Simulation summary

With r²SCAN+rVV10, we obtain for KBaBi2O6 (space group #225) a smallest principal value of ħω_p of 4.01 eV, a middle principal plasma frequency normalised by the highest of 1, a solar absorptance of a flat surface of 54 %, a visible light transmittance of a film 200 nm thick of 17 %, a plasmonic quality factor −ε1/ε2 at 555 nm of 0.00 and a spectral reflectance at 555 nm of 8 %.
With r²SCAN, we obtain for Ba4SrO4 (space group #87) a smallest principal value of ħω_p of 1.70 eV, a middle principal plasma frequency normalised by the highest of 0.62, a solar absorptance of a flat surface of 80 %, a visible light transmittance of a film 200 nm thick of 10 %, a plasmonic quality factor −ε1/ε2 at 555 nm of 0.00 and a spectral reflectance at 555 nm of 15 %.
With r²SCAN, we obtain for AgCd7Ga27Al5N32 (space group #156) (wavelength: 555, thickness: 200) a smallest principal value of ħω_p of 0.00 eV, a middle principal plasma frequency normalised by the highest of 1, a spectral reflectance at 555 nm of 27 %, a plasmonic quality factor −ε1/ε2 at 555 nm of 0.06, a CIELAB L* of 61 and an a* (CIE 1976 L*a*b*) of 10.
Calculations on In2O2F (space group #73) with r²SCAN+rVV10 yield a smallest principal value of ħω_p of 2.43 eV, a middle principal plasma frequency normalised by the highest of 0.91, a solar absorptance of a flat surface of 43 %, a visible light transmittance of a film 10 nm thick of 94 %, a plasmonic quality factor −ε1/ε2 at 633 nm of 1.98 and a spectral reflectance at 633 nm of 64 %.
With r²SCAN, we obtain for Co2FeGa (space group Fm-3m) a smallest principal value of ħω_p of 5.96 eV, a middle principal plasma frequency normalised by the highest of 1, a solar absorptance of a flat surface of 40 %, a visible light transmittance of a film 10 nm thick of 13 %, a plasmonic quality factor −ε1/ε2 at 555 nm of 0.51 and a spectral reflectance at 555 nm of 72 %.
With r²SCAN, we obtain for Li2Cu5S5 (space group #5) a smallest principal value of ħω_p of 3.52 eV, a middle principal plasma frequency normalised by the highest of 0.90, a solar absorptance of a flat surface of 44 %, a visible light transmittance of a film 10 nm thick of 92 %, a plasmonic quality factor −ε1/ε2 at 633 nm of 1.28 and a spectral reflectance at 633 nm of 53 %.
Calculations on Li8Cu3AlSi4 (space group #215) with r²SCAN yield a smallest principal value of ħω_p of 4.98 eV, a middle principal plasma frequency normalised by the highest of 1, a solar absorptance of a flat surface of 46 %, a visible light transmittance of a film 10 nm thick of 52 %, a plasmonic quality factor −ε1/ε2 at 633 nm of 0.00 and a spectral reflectance at 633 nm of 20 %.
With r²SCAN, we obtain for Li6CaSn2Bi (space group #71) a smallest principal value of ħω_p of 3.20 eV, a middle principal plasma frequency normalised by the highest of 0.84, a solar absorptance of a flat surface of 52 %, a visible light transmittance of a film 10 nm thick of 79 %, a plasmonic quality factor −ε1/ε2 at 633 nm of 0.00 and a spectral reflectance at 633 nm of 19 %.
With r²SCAN, we obtain for Li5MgHf18N24 (space group #164) a smallest principal value of ħω_p of 5.24 eV, a middle principal plasma frequency normalised by the highest of 1, a solar absorptance of a flat surface of 42 %, a visible light transmittance of a film 10 nm thick of 92 %, a plasmonic quality factor −ε1/ε2 at 633 nm of 0.30 and a spectral reflectance at 633 nm of 27 %.
With r²SCAN, we obtain for Bi5Ga4O11 (space group #26) (wavelength: 555, thickness: 200) a smallest principal value of ħω_p of 0.04 eV, a middle principal plasma frequency normalised by the highest of 0.99, a width of the transparency window above the lowest plasmon of 0.02 eV, a spectral reflectance at 555 nm of 21 %, a plasmonic quality factor −ε1/ε2 at 555 nm of 0.00 and a CIELAB L* of 54.
With r²SCAN, we obtain for Sc2ZrN3 (space group #164) a smallest principal value of ħω_p of 3.55 eV, a middle principal plasma frequency normalised by the highest of 1, a solar absorptance of a flat surface of 44 %, a visible light transmittance of a film 200 nm thick of 31 %, a plasmonic quality factor −ε1/ε2 at 555 nm of 0.00 and a spectral reflectance at 555 nm of 4 %.
Calculations on KTaO2F (space group #152) with r²SCAN yield a smallest principal value of ħω_p of 3.64 eV, a middle principal plasma frequency normalised by the highest of 1, a solar absorptance of a flat surface of 41 %, a visible light transmittance of a film 10 nm thick of 89 %, a plasmonic quality factor −ε1/ε2 at 633 nm of 1.62 and a spectral reflectance at 633 nm of 61 %.